First-principles data

## rearranged form of fluorinated α-Al2O3(1-102), with terminal F and bridging F, after replacing 1.6 O per nm² by 2 F each, surface area of 1.22 nm² per cell
r²SCAN+rVV10 results
remark: a rebuilt layer, which a real surface needn't reach
vacuum-referenced VBM of the slab's upper half: -9.34 eV
E<sub>CBM</sub> − E<sub>vac</sub> for the slab's top half: -2.84 eV

## gaseous BO, name: boron monoxide
binary-encounter-Bethe (BEB) theory on G0W0 levels//ωB97X-D3(BJ) results
remark: not checked against measurements
total cross section for ionization by electron impact at 15 eV: 0.155 Å²
total cross section for ionization by electron impact at 20 eV: 0.874 Å²
total cross section for ionization by electron impact at 30 eV: 1.92 Å²
total cross section for ionization by electron impact at 50 eV: 2.87 Å²
total cross section for ionization by electron impact at 70 eV: 3.16 Å²
total cross section for ionization by electron impact at 100 eV: 3.19 Å²